Simulation summary

subsurface interstitial Cl under the Si-terminated TaSi2(10-12) surface, 1.0 Cl atoms/nm², most stable site up to 2.15 Å deep by rev-vdW-DF2 (remark: a host atom moved far off its site; metastable, as a structure with a displaced host atom lies over 1 eV lower) → largest shift in a host atom's position 1.47 Å, host deformation energy 4.67 eV
4H-SiC(11-20) with 18.6 F per nm² adsorbed onto the initially bare surface, reaction F(g) → F(surface), 1.07 nm² cell by HSE06//r²SCAN+rVV10 (remark: r2SCAN+rVV10 missed its lab check on metals; a rebuilt layer, which a real surface needn't reach) → avg. reaction energy, zero to current coverage -4.86 eV
cubic diamond (carbon), Be on a lattice site complexed with Sn on a lattice site (Be_C–Sn_C), charge -1, spin 1/2, about C3v symmetry, nucleus: C with 3 C at 1.50 to 1.51 Å and 1 Sn at 1.93 Å, 3.3 Å from the atom with the most spin, mean of 3 alike by PBEsol on HSE06 geometries → isotropic ¹³C hyperfine coupling constant 13.4 MHz, dipolar part of the ¹³C hyperfine interaction, (A∥ − A_iso)/2 2.63 MHz, local spin population from Voronoi analysis 0.023 electrons
amorphous In-Ga mixed oxide with a molar In-to-Ga ratio of 1:1, In atom (bonded to 5 O; 3.30 Å from the defect) at an O vacancy holding two H (charge 0; as two H on metals; the missing O was bonded to 3 Ga; nearest metals Ga at 1.6 Å, Ga at 2.1 Å, Ga at 2.4 Å, In at 3.3 Å and Ga at 3.4 Å) by DFT-r2SCAN (remark: not checked against measurements; a learned potential made the glass; includes a lasting rearrangement of the glass; with the core hole its sign may differ) → initial-state indium 1s core-electron binding energy minus its mean value in the film without defects 0.18 eV, initial-state In 1s core-level binding energy shift relative to the same atom in the defect-free structure 0.33 eV